DFT results

transition-state theory on HSE06-D3(BJ)//r²SCAN+rVV10 run on amorphous HfO2 with 6.7 OH per nm², reaction Si3H8 → SiH(SiH3)2* + H*, 1.19 nm² cell, gas at 10 Pa (remark: r2SCAN+rVV10 missed its lab check on sticking probabilities; one patch of a glass that a learned potential made; the product can fall back, so it assumes a further step that takes 1 s; with estimated vibrations) finished: common logarithm of the net per-site reaction rate in s⁻¹ at 150 °C, competition from other reactions ignored = -15.0, common logarithm of the net per-site reaction rate in s⁻¹ at 250 °C, competition from other reactions ignored = -15.0, common logarithm of the net per-site reaction rate in s⁻¹ at 350 °C, competition from other reactions ignored = -15.0, common logarithm of the net per-site reaction rate in s⁻¹ at 450 °C, competition from other reactions ignored = -15.0
transition-state theory on optB88-vdW//r²SCAN+rVV10 run on (0001) face of 4H-SiC with a single OH on every outermost silicon, reaction Ru(PhEt)(Et-chd) → Ru(PhEt)* + Et-chd (with further changes of bonds; Ru(PhEt)(Et-chd) = (1-ethyl-1,4-cyclohexadiene)(ethylbenzene)ruthenium), at a gas pressure of 10 Pa, in a 0.98 nm² simulation cell (remark: r2SCAN+rVV10 missed its lab check on sticking probabilities; a lower path may exist; crowded by its periodic images; from a constrained structure, not a true saddle; on the hexagonally stacked one of this polytype's two terraces; other bonds change too; with estimated vibrations) finished: common logarithm of the net per-site reaction rate in s⁻¹ at 150 °C, competition from other reactions ignored = -19.2, common logarithm of the net per-site reaction rate in s⁻¹ at 250 °C, competition from other reactions ignored = -15.8, common logarithm of the net per-site reaction rate in s⁻¹ at 350 °C, competition from other reactions ignored = -13.4, common logarithm of the net per-site reaction rate in s⁻¹ at 450 °C, competition from other reactions ignored = -11.7
transition-state theory on optB88-vdW//r²SCAN+rVV10 run on hydroxylated monoclinic ZrO2(-111), with 4.5 bridging OH per nm², HfCl4 adsorbed on a full inhibitor layer of acetic acid (bound by AcOH + OH* → C2H3O2* + H2O; 4.5 per nm²), less one molecule per cell,, 1.33 nm² cell, gas at 10 Pa (remark: not checked against measurements; with estimated vibrations) finished: log10 of the equilibrium fractional coverage by the intact molecule at 250 °C, ignoring reactions = 0.0
transition-state theory on rev-vdW-DF2//r²SCAN+rVV10 run on SiOCH model surface of methylated a-SiO2 (2.8 Si-CH3/nm², 1.4 OH/nm²), reaction [C2H3O2]* + Ru(acac)2(CO)2 → [C2H3O2]Ru(acac)2(CO)* + CO (Ru(acac)2(CO)2 = bis(acetylacetonato)dicarbonylruthenium) at a full inhibitor layer of acetic acid (bound by AcOH + OH* → C2H3O2* + H2O; 0.7 per nm²), at a gas pressure of 10 Pa, in a 1.45 nm² simulation cell (remark: not checked against measurements; crowded by its periodic images; one patch of a glass that a learned potential made; the slab may have a lower form; with estimated vibrations) finished: common logarithm of the net per-site reaction rate in s⁻¹ at 150 °C, competition from other reactions ignored = -28.1, common logarithm of the net per-site reaction rate in s⁻¹ at 250 °C, competition from other reactions ignored = -23.4, common logarithm of the net per-site reaction rate in s⁻¹ at 350 °C, competition from other reactions ignored = -20.1